DFT results

Within RPBE//rev-vdW-DF2, TiI4 adsorbed on Al-terminated Al3Ti(110) precovered with 5.7 C2H5 per nm² (1.4 nm² cell) (remark: the same calculation in rev-vdW-DF2 missed its lab check on clean surfaces; it binds differently on the clean surface) is found to have a change in adsorption energy relative to the clean surface (positive = weaker binding) of 1.35 eV.
An ordered monolayer of the aminosilane C8H21NSi (O-H* + R-SiMe2(NMe2) → O-SiMe2R* + HNMe2, R = butyl) on hydroxylated (001) surface of monoclinic HfO2, with 7.6 bridging OH per square nanometre (2.53 molecules per nm², 2 per cell) was studied in rev-vdW-DF2 (remark: this kind of calculation missed its lab check), where its monolayer height, measured from the uncoated surface's highest atom to the molecules' highest atom with H omitted equals 5.8 Å.
Sr/Ge co-substituted wurtzite GaN with cation-site fractions of 4.17% Sr and 4.17% Ge (stress-free, one quasi-random Ga44Sr2Ge2N48 cell) was studied in LDA (remark: not checked against measurements), where its static dielectric constant perpendicular to c at fixed strain equals 10.13 and its ε_33^S (static) equals 11.21.
Within PBEsol, diffusion of the pair of substitutional P and a vacancy on Ni sites along the Σ5 (310)[001] symmetric tilt grain boundary in CsCl-type NiAl (remark: not checked against measurements; a path might leave an antisite behind; a lower path may exist) is found to have an activation energy for migration along [1-30] of 3.89 eV, a lowest-direction migration energy relative to bulk of -0.72 eV and a migration barrier in the easiest direction minus the bulk's, plus the segregation energy of -2.76 eV.